(-111)-oriented monoclinic ZrO2 after surface hydroxylation (4.5 × 10¹⁴ OH/cm² in bridging sites), surface Zr atom (bonded to 6 O, and to O of the adsorbate; 1.6 Å below the adsorbate-free surface's top heavy atom) beside reacted tBuCOOH (split into C5H9O2 (on Zr) and H (on O)), coverage 0.75 × 10¹⁴ cm⁻² by HSE06 ΔSCF on r2SCAN+rVV10 geometries (remark: its lab check passed, but had no case like this; other products may be lower; less sure for a transition metal in a compound) => core-level Zr 3d5/2 binding-energy shift (relative to the substrate's own line) -0.02 eV
an O vacancy near the interface of amorphous HfO2 on amorphous In3GaZn2O8, 2.0 Å into the amorphous HfO2 from interface 1, total charge 0, reaction: the O vacancy + H2 → 2 H on its cations by r²SCAN (remark: one path at one site in one model; the products have a lower arrangement; only H's modes are counted; not checked against measurements) => zero-point correction to the forward barrier (with hydrogen) -0.213 eV, zero-point correction to the forward barrier (with deuterium) -0.151 eV, zero-point correction to the reverse barrier (with hydrogen) -0.192 eV, zero-point correction to the reverse barrier (with deuterium) -0.136 eV, zero-point correction to the reaction energy (with hydrogen) -0.021 eV, zero-point correction to the reaction energy (with deuterium) -0.015 eV
TiN [Fm-3m], Co on N's site, rich limits set by the pure elements or spontaneous vacancies, ignoring other compounds by PBEsol on r2SCAN geometries (remark: not checked against measurements) => solution energy (Ti-rich, Co from bulk Co) 3.00 eV, solution energy (N-rich, Co from bulk Co) 5.54 eV
surface reaction SiCl* + H* → HCl* + Si* on the Rh(211) surface by harmonic transition-state theory on rev-vdW-DF2 (remark: this method missed its lab check on barriers; the path may rise further; only an estimate, as no saddle converged; a reactant or product has no intact minimum) => log10 of the forward rate constant in s⁻¹ (200 °C, per site at unit coverages) -17.1, log10 of the forward rate constant in s⁻¹ (300 °C, per site at unit coverages) -11.6, log10 of the forward rate constant in s⁻¹ (400 °C, per site at unit coverages) -7.8
an extra Mg atom in amorphous SiBCN with 8% H, charge 0, mean over cells' lowest sites by r²SCAN (remark: the glass is a bond-switching model; the guest binds to a flaw of the glass in some cells) => Bader charge of Mg 1.72 e, net spin moment 0 μB
gas-phase reaction SiH3(OiPr) → SiH2 + iPrOH by transition-state theory on PBE0-D3(BJ) (remark: not checked against measurements; the saddle lies below the separated products) => log10 of the high-pressure rate constant in s⁻¹ (200 °C) -20.4, log10 of the high-pressure rate constant in s⁻¹ (300 °C) -14.5, log10 of the high-pressure rate constant in s⁻¹ (400 °C) -10.3
gas-phase reaction BH2 → BH + H by a collision-limit estimate on ωB97M-V//PBE0-D3(BJ) (remark: not checked against measurements) => log10 of an upper bound on the high-pressure rate constant in s⁻¹ (200 °C) -22.1, log10 of an upper bound on the high-pressure rate constant in s⁻¹ (300 °C) -15.6, log10 of an upper bound on the high-pressure rate constant in s⁻¹ (400 °C) -10.9
hafnium silicate [I41/amd, #141], P-for-Si substitution, charge -1, Cs symmetry, atom: the defect's P, with 3 O and 1 Si as neighbours by HSE06 at r2SCAN's lattice => single-atom (Einstein) wavenumber (stiffest axis, with all other atoms held) 739 cm-1
amorphous InGaZnO_x (In/Ga/Zn molar ratio 1/1/4), O atom (bonded to 1 Ga and 3 Zn at 1.90 to 2.15 Å), quenched, defect-free, sample ID 4 by HSE06 on r2SCAN geometries (remark: such values missed their lab check; a learned potential made the glass) => quadrupole coupling C_Q of ¹⁷O -2.94 MHz
Mo (bcc) sigma-5 (310)[001] symmetric tilt boundary containing H, area per solute atom of 0.78 nm² by RPBE (remark: only its sign in r2SCAN was checked against measurements) => Rice-Wang change in the work of separation per solute atom (negative if embrittling) (solute at its most stable site on either fracture surface) -0.57 eV
monoclinic (P21/c) HfO2, clamped to the polar phase's (001) plane at +1% biaxial strain, in its own lowest orientation by LDA (remark: not checked against measurements) => shortest edge of the pseudocubic cell 5.027 Å, middle edge of the pseudocubic cell 5.171 Å, longest edge of the pseudocubic cell 5.234 Å
amorphous In-Ga-Zn oxide (In:Ga:Zn = 1:1:2), In atom (bonded to 4 O; to 5 O without the defect; 3.23 Å from the defect) at interstitial H (charge +1; as a hydroxyl; nearest metals Zn at 2.3 Å, Ga at 2.4 Å, Ga at 2.7 Å, Zn at 2.9 Å and Zn at 3.1 Å) by HSE06 on r2SCAN geometries (remark: such values missed their lab check, which had only other elements; a learned potential made the glass; includes a lasting rearrangement of the glass) => quadrupole coupling C_Q of ¹¹⁵In 206 MHz